## monoclinic ordered CdS₀.₂₅Se₀.₅Te₀.₂₅ in Cm, no. 8
Stillinger-Weber (force field) results
arithmetic mean of the Voigt and Reuss shear moduli: 29.21 GPa
Hill Young's modulus EH: 73.75 GPa
polycrystalline Poisson's ratio ν (Hill average): 0.263
longitudinal wave speed cL in a polycrystal: 4.021 km s⁻¹
transverse elastic wave velocity in the polycrystal: 2.282 km s⁻¹
Debye temperature (elastic): 247.6 K

## Ag5CuSn2 in Pm
PET-OMat-S (machine-learned potential) results
arithmetic mean of the Voigt and Reuss shear moduli: 15.99 GPa
Hill Young's modulus EH: 44.77 GPa
polycrystalline Poisson's ratio ν (Hill average): 0.400
longitudinal wave speed cL in a polycrystal: 3.211 km s⁻¹
transverse elastic wave velocity in the polycrystal: 1.309 km s⁻¹
Debye temperature (elastic): 166.2 K

## ZrSn3Se8 in R-3m
PET-OMAD-S (machine-learned potential) results
arithmetic mean of the Voigt and Reuss shear moduli: 21.33 GPa
Hill Young's modulus EH: 52.93 GPa
elastic constant C11: 67.63 GPa
elastic constant C12: 20.73 GPa
elastic constant C13: 16.33 GPa
elastic constant C33: 64.63 GPa

## B5NP2As2 in R3m
PET-MAD-S 1.6 (machine-learned potential) results
arithmetic mean of the Voigt and Reuss shear moduli: 106.3 GPa
Hill Young's modulus EH: 263.4 GPa
elastic constant C11: 285.3 GPa
elastic constant C12: 151.3 GPa
elastic constant C13: 50.02 GPa
elastic constant C33: 440.1 GPa

## body-centered tetragonal In
PET-OMAD-S (machine-learned potential) results
remark: doubtful
arithmetic mean of the Voigt and Reuss shear moduli: 5.57 GPa
Hill Young's modulus EH: 16.00 GPa
elastic constant C11: 55.03 GPa
elastic constant C12: 28.60 GPa
elastic constant C13: 41.49 GPa
elastic constant C33: 45.71 GPa
experiment: shear modulus = 3.8 GPa (tetragonal), Young's modulus = 10.5 GPa (298 K), C11 = 44.5 GPa (single crystal, 293 K), C12 = 39.5 GPa (single crystal, 293 K), C13 = 41.5 GPa (body-centered tetragonal, single crystal, 298 K, adiabatic), C33 = 44.4 GPa (single crystal, 293 K)

## tetragonal ordered Sn₁.₅Ge₀.₅C in I4̄m2, no. 119
PET-OMat-S (machine-learned potential) results
arithmetic mean of the Voigt and Reuss shear moduli: 39.77 GPa
Hill Young's modulus EH: 101.8 GPa
elastic constant C11: 120.9 GPa
elastic constant C12: 55.17 GPa
elastic constant C13: 57.75 GPa
elastic constant C33: 110.7 GPa

## rhombohedral ordered InP₀.₅As₀.₅ in R3m, no. 160
GFN1-xTB (tight binding) results
arithmetic mean of the Voigt and Reuss shear moduli: 18.14 GPa
Hill Young's modulus EH: 49.41 GPa
elastic constant C11: 88.00 GPa
elastic constant C12: 47.80 GPa
elastic constant C13: 42.40 GPa
elastic constant C33: 96.37 GPa

## cubic Ag₂S in Fm3̄m, no. 225
GGA-PBEsol results
arithmetic mean of the Voigt and Reuss shear moduli: 9.79 GPa
Hill Young's modulus EH: 28.25 GPa
elastic constant C44: 15.19 GPa
transverse elastic wave velocity in the polycrystal: 1.158 km s⁻¹
Debye temperature (elastic): 147.7 K
experiment: Ag2S (α, monoclinic, P21/c): Debye temperature = 70 K

## trigonal ordered Cd₀.₅Hg₀.₅S₀.₇₅Se₀.₂₅ in P3m1, no. 156
Stillinger-Weber (force field) results
arithmetic mean of the Voigt and Reuss shear moduli: 29.80 GPa
Hill Young's modulus EH: 76.77 GPa
elastic constant C11: 102.7 GPa
elastic constant C12: 40.60 GPa
elastic constant C13: 37.25 GPa
elastic constant C33: 107.7 GPa

## Fe in Fm-3m
PET-OMat-S (machine-learned potential) results
arithmetic mean of the Voigt and Reuss shear moduli: 99.91 GPa
Hill Young's modulus EH: 229.4 GPa
elastic constant C11: 168.6 GPa
elastic constant C12: 78.61 GPa
elastic constant C44: 169.1 GPa
polycrystalline Poisson's ratio ν (Hill average): 0.148
experiment: Fe (Im-3m): Young's modulus = 197 GPa (298 K); Fe (α bcc, Im-3m): shear modulus = 82 GPa; Fe (α, bcc, Im-3m): Poisson's ratio = 0.29

## tetragonal CaYAsS in P4/mmm, no. 123
SevenNet-0 (machine-learned potential) results
arithmetic mean of the Voigt and Reuss shear moduli: 32.98 GPa
Hill Young's modulus EH: 83.57 GPa
elastic constant C11: 104.5 GPa
elastic constant C12: 51.17 GPa
elastic constant C13: 27.25 GPa
elastic constant C33: 118.1 GPa

## cubic SrZrO₃ in Pm3̄m, no. 221
PET-MAD-S 1.6 (machine-learned potential) results
arithmetic mean of the Voigt and Reuss shear moduli: 93.80 GPa
Hill Young's modulus EH: 235.0 GPa
elastic constant C11: 331.9 GPa
elastic constant C12: 71.27 GPa
elastic constant C44: 75.09 GPa
polycrystalline Poisson's ratio ν (Hill average): 0.252
experiment: SrZrO3 (Pnma): Poisson's ratio = 0.25; SrZrO3 (perovskite, Pnma): Young's modulus = 170 GPa